We ran ωB97M-V//ωB97X-D3(BJ) on gaseous Al(OEt) (name: ethoxoaluminium) and found that its spin multiplicity of the ground state is 1. We ran PBEsol on SrTiO3 in its perovskite form ((111) epilayer, in-plane strain ε∥ = -1%, space group P1, pseudocubic a ≤ b ≤ c) (remark: not checked against measurements; functionals disagree on whether it's polar; its symmetry isn't settled; omits the quantum motion that keeps real SrTiO3 non-polar) and found that its average a-axis polar displacement of titanium atoms is 0.029 Å, its average polar shift of Ti in the b direction is 0.028 Å and its average polar shift of Ti in the c direction is 0.006 Å.